DFT results

α-Al2O3 (R-3c, rhombohedral), H–H defect pair (H_{i}–H_{i}), charge +1, spin 1/2, about C1 symmetry, nucleus: H with 1 O at 1.06 Å and 1 H at 1.14 Å, part of the defect, 1.14 Å from the atom with the most spin | r²SCAN on HSE06 geometries (remark: this charge is never the stable one) | isotropic component of the ¹H hyperfine tensor: 65.2 MHz | electron–nuclear dipolar coupling A_dip of ¹H (A∥ = A_iso + 2A_dip): 46.6 MHz | site spin magnetisation (Voronoi-cell integration): 0.083 electrons
SiClF3 adsorption on Ni-terminated δ-Ni2Si(100), axes ordered b < a < c | detailed balance with unit sticking on r²SCAN+rVV10//rev-vdW-DF2 (remark: the same calculation in rev-vdW-DF2 missed its lab check on binding energies) | lg(k_des/s⁻¹) at T = 200 °C: 9.5 | lg(k_des/s⁻¹) at T = 300 °C: 10.6 | lg(k_des/s⁻¹) at T = 400 °C: 11.2
SiCl3OCH(CH3)2 on Si/Ti-terminated Ti5Si3(0001) | rev-vdW-DF2 (remark: the program warned about an electronic state; some starts fell apart, so it may be short-lived) | ΔZPE of adsorption: -0.02 eV | q_ads (Bader): -1.25 e | ΔΦ upon adsorption (1 adsorbate per 1.44 nm²): -0.01 eV | maximum harmonic vibrational wavenumber of the adsorbate: 3019 cm⁻¹
a-HfO2 with an areal fluorine density of 6.7×10¹⁴ cm⁻², reaction Hf(CH3)2* + F* + CH4(g) → Hf(CH3)3* + HF(g) at a top Hf atom (originally bonded to 5 F and 1 O), cell area 1.19 nm² | RPBE//r²SCAN+rVV10 (remark: not checked against measurements; a state may be metastable; one patch of a glass that a learned potential made; the surface is metastable, as it has a lower form) | energy of reaction for ligand uptake: 2.94 eV
amorphous In-Ga-Zn oxide (In:Ga:Zn = 3:2:1), In atom (neighbours O at 2.03, 2.07, 2.09, 2.23 and 2.27 Å; nearest metal Zn at 3.08 Å), defect-free, quenched sample 2 | r²SCAN ΔSCF (remark: not checked against measurements; a learned potential made the glass) | In 3d XPS binding energy shift vs. the mean over In atoms in the defect-free film: -0.11 eV
dissociation of CH3CH2CH2* into CH3CH2CH* and H* on the Si-terminated TiSi(210) surface (lattice parameters b < c < a) | harmonic transition-state theory on RPBE//rev-vdW-DF2 (remark: the barrier may be too low, as DFT didn't follow the whole path) | decadic logarithm of the forward rate coefficient in s⁻¹ at 200 °C: 6.5 | decadic logarithm of the forward rate coefficient in s⁻¹ at 300 °C: 7.6 | decadic logarithm of the forward rate coefficient in s⁻¹ at 400 °C: 8.4 | log₁₀(k_−1/s⁻¹), reverse step, per site with θ = 1 for each reacting adsorbate, T = 300 °C: 6.0
Fe + Bi system (two neutral atoms in free space), most stable electronic state found | scalar-relativistic r²SCAN | energy spacing of the two most stable electronic configurations identified at an interatomic distance of 2 Å: 0.02 eV | energy spacing of the two most stable electronic configurations identified at an interatomic distance of 2.2 Å: 0.09 eV | energy spacing of the two most stable electronic configurations identified at an interatomic distance of 2.4 Å: 0.09 eV
a-Ta2O5 slab with 4.7 surface OH per nm², reaction O-H* + Mo(C6H6)2 → O-Mo(C6H6)(C6H6·H)*, supercell area of 1.27 nm² | HSE06-D3(BJ)//r²SCAN+rVV10 (remark: not checked against measurements; a structure isn't fully relaxed; one patch of a glass that a learned potential made; the slab has a lower form) | reaction energy to the adsorbed products, relative to the separated reactants: -1.22 eV
bare TiN(100), reaction [C6H6N]* + Mo(C6H6)2 → [C6H6N]Mo(C6H6)* + C6H6 at a full inhibitor layer of aniline (bound by aniline → C6H6N* + ½ H2; 4.5 per nm²), less one molecule per cell,, 1.78 nm² cell, gas at 10 Pa | transition-state theory on optB88-vdW//r²SCAN+rVV10 (remark: not checked against measurements; a structure isn't fully relaxed; an unconfirmed saddle; other bonds change too; with estimated vibrations) | log10 of the net turnover frequency in s⁻¹ at 150 °C, neglecting competing reactions: -11.5 | log10 of the net turnover frequency in s⁻¹ at 250 °C, neglecting competing reactions: -9.3 | log10 of the net turnover frequency in s⁻¹ at 350 °C, neglecting competing reactions: -7.7
Pt5InAs (P4/mmm), r2SCAN structure | DFT-PBEsol | a-axis ρ₀λ figure of merit in the constant-mean-free-path approximation: 47.3 ×10⁻¹⁶ Ω m² | c-axis ρ₀λ figure of merit in the constant-mean-free-path approximation: 31.4 ×10⁻¹⁶ Ω m² | ρ·λ (constant-MFP model, with ρ taken as 3/Tr σ): 40.4 ×10⁻¹⁶ Ω m²
gaseous HfF4(OMe2), name: (dimethyl ether)tetrafluorohafnium | ωB97X-D3(BJ) | vibrational zero-point energy: 2.468 eV
a Si dangling bond (backed by three O) near the interface of SiO2 on Si(001), 3.1 Å into the amorphous SiO2 from interface 1, Fermi level at the VBM of Si, against H2 molecules | DFT-HSE06 (remark: one site in one model; not checked against measurements) | defect formation energy from the H-passivated site, charge state +1: 1.76 eV | defect formation energy from the H-passivated site, charge state 0: 2.02 eV | defect formation energy from the H-passivated site, charge state -1: 3.54 eV
the reaction Ru(Cp)* → Ru(cyclo[CCHCHCHCH])* + H* on Al-terminated RuAl(100) | rev-vdW-DF2 | carbon-hydrogen distance in the activated complex (bond being broken): 1.77 Å | ν‡ (magnitude of the imaginary frequency, fixed slab): 1372 cm⁻¹ | q_ads(TS), net Bader charge: -2.29 e | ZPE correction to the forward barrier: -0.20 eV
low-density amorphous InGaZnO4 (5.53 g/cm³), Zn atom (neighbours O at 1.91, 1.91, 1.93 and 2.09 Å; nearest metal Zn at 2.87 Å; 2.53 Å from the defect) at interstitial H (charge 0; as H on metal; nearest metals Zn at 1.8 Å, In at 2.4 Å, Zn at 2.5 Å, In at 2.9 Å and Ga at 3.2 Å) | LAK on r²SCAN geometries (remark: a learned potential made the glass; the isotropic part lacks core polarization; this form is never the stable one in HSE06) | A_iso(⁶⁷Zn): -8.9 MHz | zinc-67 principal hyperfine parameter A of smallest magnitude: -8.3 MHz | principal value of A(⁶⁷Zn) with the second-largest magnitude: -9.0 MHz | largest-magnitude principal value of the ⁶⁷Zn hyperfine tensor: -9.4 MHz
zincblende Si0.5Ge0.5, interstitial Si (Si_{i}), an ordered alloy, charge +1, spin 1/2, about C1 symmetry, nucleus: Si with 1 Si at 2.34 Å and 3 Ge at 2.40 to 2.41 Å, 3.39 Å from the atom with the most spin | PBEsol on HSE06 geometries (remark: this charge is never the stable one; sensitive to the k-mesh; the isotropic part lacks core polarization) | isotropic hyperfine constant a(²⁹Si): -19.1 MHz | axial component b of the ²⁹Si hyperfine tensor (A∥ = a + 2b): -0.96 MHz
Si(001)-2×1 surface without adsorbates, band of the scissor of PH2 bonded to Ge (one mode per cell) at the reacting site after the step PH3(g) → PH2* + H* (at the two atoms of one dimer (bare Ge and bare Ge)), simulation cell of 2.4 nm² | DFT-PBEsol (remark: not checked against measurements; the product may have lower forms) | per-cell infrared absorption intensity for light polarized normal to the surface: 0.8 km/mol